Simulation summary

compound; space group; theory; plasma frequency [eV]; rms Fermi velocity [×10⁵ m/s]; resistivity times mean free path [×10⁻¹⁶ Ω m²]; lowest plasma frequency [eV]; highest plasma frequency [eV]; resistivity times mean free path along best axis [×10⁻¹⁶ Ω m²]
Ba2Au3ZnSn4; P-4m2; r2SCAN meta-GGA; 4.71; 7.83; 18.0; 3.17; 5.32; 14.1